DFT results

FeRhIr2 (P4/mmm) | r2SCAN meta-GGA | unscreened free-electron (Drude) plasma energy 5.64 eV | minimum unscreened ħω_p over polarizations 4.36 eV | localized surface plasmon resonance quality factor −ε1/ε2 at 633 nm 0.56 | opaque-surface solar absorptance α_sol 24 % | daylight transmission at 10 nm thickness 10 % | energy width ΔE of the hyperbolic window 0.00 eV
Ba2PtAu3Ge4 (P-4m2) | r2SCAN meta-GGA | EFG Vzz (Ba) 0.93 ×10²¹ V/m² | EFG asymmetry parameter η at the Ba site 0.84 | abs(CQ) for Ba 5.29 MHz | highest-frequency Ba NQR line 2.94 MHz
Pd5Bi4 (I4/m) | r2SCAN meta-GGA | interband contribution to ε2 at 3 eV 11 | interband contribution to ε2 at 5 eV 5.2
Cu3Ag2Au4 (C2/m) | r2SCAN meta-GGA | intraband plasma frequency 7.71 eV | √⟨v_F²⟩ 11.5 ×10⁵ m/s | resistivity–mean free path product (ρλ) 9.79 ×10⁻¹⁶ Ω m² | ωp,min 7.39 eV | highest plasma frequency ωp in any direction 8.03 eV | resistivity–mean free path product along the best axis 9.12 ×10⁻¹⁶ Ω m²
Nb (Fddd) | r2SCAN meta-GGA | energy width ΔE of the hyperbolic window 0.00 eV | mean imaginary dielectric constant ε₂ due to interband transitions at wavelengths of 800 to 2500 nm 32
ZnGa6Al (Amm2) | r2SCAN meta-GGA | calculated bandgap energy 0.00 eV
filled skutterudite PrFe4As12 | r2SCAN meta-GGA | cell volume per atom 16.9 Å^3/atom
MnNi15Sb4 (P4/mmm) | r2SCAN meta-GGA | mean net atomic charge of Mn from Bader analysis 0.70 e | mean net atomic charge of Ni from Bader analysis -0.13 e | mean net atomic charge of Sb from Bader analysis 0.31 e